First-principles data

At the PBEsol + Landauer transport level, Co at the Σ5 (210)[001] symmetric tilt grain boundary of Ir (fcc) (sitting substitutionally on Ir positions, solute excess counted as 3.03 solute atoms per nm²) (remark: the same calculation in r2SCAN missed its lab check on pure metals' clean boundaries; what a magnetic solute adds depends strongly on the functional; may not be converged) shows a RA_↑ of 1.18 fΩ m² and an AR_↓ of 1.03 fΩ m².